formula	space group	system	method	remark	result
Au1 In1 Sn1	P6_3mc	-	HISS	-	DOS near E_F (about ±0.2 eV) 0.378 states/eV per atom
Sb1 Se1 Zn1	Pmn2_1	-	hybrid DFT (HSE06)	-	DOS near E_F (about ±0.2 eV) 0.268 states/eV per atom
C1 Zr2	R-3m	-	v2-sregTM	-	DOS near E_F (about ±0.2 eV) 0.559 states/eV per atom; average electron speed at the Fermi level 3.797 10⁵ m/s
Pt1 S1 Se3 Ti1	P3m1	-	rVV10	-	DOS near E_F (about ±0.2 eV) 0.370 states/eV per atom; shear modulus (VRH average) 23.60 GPa; Young's modulus (Voigt–Reuss–Hill average) 59.81 GPa; C11 123.2 GPa; C12 39.07 GPa; C13 22.89 GPa
ordered W1.5Mo0.5AlC	P3m1	lattice parameters set to Nb3MoAl2C2 values	TM	-	DOS near E_F (about ±0.2 eV) 0.674 states/eV per atom
Ga1 Ru2 Y3	P4/mmm	-	GAM	-	DOS near E_F (about ±0.2 eV) 0.582 states/eV per atom
Cu3 In2	C2/m	-	HISS+SOC	-	DOS near E_F (about ±0.2 eV) 0.231 states/eV per atom
B2 Ga3 P3 Sb2	R3m	-	rSCAN	-	DOS near E_F (about ±0.2 eV) 0.105 states/eV per atom
AgTlSe2	R-3m	+1.2% biaxial strain in the (11-20) plane	WC	-	DOS near E_F (about ±0.2 eV) 0.651 states/eV per atom; average electron speed at the Fermi level 5.472 10⁵ m/s
As2 B3 In1 P2	P3m1	-	DFT-PBEsol	-	DOS near E_F (about ±0.2 eV) 0.166 states/eV per atom; C11 213.5 GPa; C12 73.57 GPa; C13 7.68 GPa; C33 93.98 GPa; C44 -12.87 GPa
Al3 Hf2 Pd1	R-3m	-	M06-SX	-	DOS near E_F (about ±0.2 eV) 0.424 states/eV per atom
Pt2 Se4 Ta1 Te2	C2/m	-	DFT-PBEsol	-	DOS near E_F (about ±0.2 eV) 0.717 states/eV per atom
Ag2 Au1 In1	P4/mmm	-	DFT (r2SCAN)	-	DOS near E_F (about ±0.2 eV) 0.272 states/eV per atom; average electron speed at the Fermi level 12.39 10⁵ m/s; shear modulus (VRH average) 21.08 GPa; Young's modulus (Voigt–Reuss–Hill average) 59.12 GPa; C11 121.9 GPa; C12 110.8 GPa
ordered LaPtSb0.5P0.5	P3m1	-	DFT-PBEsol	-	DOS near E_F (about ±0.2 eV) 0.415 states/eV per atom; shear modulus (VRH average) 37.47 GPa; Young's modulus (Voigt–Reuss–Hill average) 100.5 GPa; C11 187.4 GPa; C12 115.7 GPa; C13 74.35 GPa
Be1 Hg4 S4 Te1	Imm2	-	BEEF-vdW	-	DOS near E_F (about ±0.2 eV) 0.102 states/eV per atom
Mo1 N1 Zr1	P4/nmm	uniaxial strain ∥ [110]: +0.5%	DFT (r2SCAN)	-	DOS near E_F (about ±0.2 eV) 0.398 states/eV per atom; unscreened plasma energy averaged over polarisation directions 4.994 eV; direction-averaged ρλ 12.46 10⁻¹⁶ Ω m²; energy relative to the unstrained structure 0.392 meV/atom; uniaxial stress (tension positive) 2.030 GPa
Co5 Mo1	P-62m	-	r2SCAN+SOC	doubtful	DOS near E_F (about ±0.2 eV) 1.003 states/eV per atom; maximum local spin moment 1.562 μ_B; largest magnitude of the atomic orbital moment μ_L 0.079 μ_B
Nb1 O4 Ti1	I-4m2	uniaxial strain ∥ [001]: -2%	DFT (r2SCAN)	-	DOS near E_F (about ±0.2 eV) 0.414 states/eV per atom; spin polarization near E_F 73.46 %; maximum local spin moment 0.426 μ_B; energy relative to the unstrained structure 1.764 meV/atom; uniaxial stress (tension positive) -2.319 GPa
LiGaSSe	R3m	-	vdW-DF-cx	-	DOS near E_F (about ±0.2 eV) 0.107 states/eV per atom
Ca6InGaO2	Fm-3m	at 4 GPa	r2SCAN+SOC	-	DOS near E_F (about ±0.2 eV) 0.661 states/eV per atom
TiAl3-type NbGa3	-	+1.6% axial strain along [001] at fixed cross-section	r2SCAN+rVV10	-	DOS near E_F (about ±0.2 eV) 0.141 states/eV per atom; energy relative to the unstrained structure 3.186 meV/atom; uniaxial stress (tension positive) 4.184 GPa
Cd1 Pd1 Rh1 Sc1	F-43m	lattice parameters set to ScRhNiCd values	HISS	-	DOS near E_F (about ±0.2 eV) 0.409 states/eV per atom; average electron speed at the Fermi level 4.695 10⁵ m/s
Ag1 Au6	P4/mmm	-	DFT (LDA)	-	DOS near E_F (about ±0.2 eV) 0.250 states/eV per atom
YRhSi	P4/nmm	-	optPBE-vdW	-	DOS near E_F (about ±0.2 eV) 0.682 states/eV per atom